| Compound | System | Theory | Remark | Wavenumber of the stiffest harmonic H mode [cm⁻¹] | Bader charge of the hydrogen atom [e] |
|---|---|---|---|---|---|
| H at an interstitial site in low-density amorphous InGaZnO4, ρ = 5.53 g cm⁻³ | q = -1, d(H–In) = 1.72 Å, d_min(H···O) = 2.66 Å | r²SCAN | a learned potential made the glass; this method's wavenumbers just missed their lab check | 1731 | -0.32 |
| amorphous gallium zinc oxide (Ga:Zn = 2:1 in atomic ratio) with interstitial hydrogen | q = -1, d(H–Ga) = 1.61 Å, d(H–Zn) = 2.11 Å, d_min(H···O) = 2.38 Å | r²SCAN | a learned potential made the glass; this method's wavenumbers just missed their lab check | 1704 | -0.46 |